DFT results

Within r2SCAN, Np3P4 in I-43d is found to have a mean atomic volume of 20.5 Å³/atom.

Zr3Pt in Cmcm was studied in r2SCAN, where its mean atomic volume equals 21.3 Å³/atom.

Within r2SCAN, Pd2Au5Zn5 in C2/m is found to have a mean atomic volume of 15.7 Å³/atom.

Within r2SCAN, Sc₂AuZn in Fm3̄m is found to have a mean atomic volume of 18.9 Å³/atom.

Within r2SCAN, La₆CoRh₂ in P2₁/c is found to have a mean atomic volume of 29.8 Å³/atom.

Within r2SCAN+rVV10, C17H17BrO5 in P21 is found to have a mean atomic volume of 9.4 Å³/atom.

La₂Ag₆Zn in P3̄m1 was studied in r2SCAN, where its mean atomic volume equals 21.7 Å³/atom.

Within r2SCAN, Hf2FeIr2CuGa2 in P-4m2 is found to have a mean atomic volume of 15.1 Å³/atom.